Simulation summary

We ran r2SCAN+D3 on ordered Si3Sb1.5As0.5 [Pm] and found that its barrier to sliding is 3.12 meV/Å² and its barrier to sliding, at the harder gap if there are two is 3.12 meV/Å². We ran vdW-DF3-opt2 on Na2Al2GeSb [P4mm] and found that its density is 3.42 g/cm³, its energy above competing phases is 71 meV/atom and its states at Fermi level is 0.27 per eV per atom.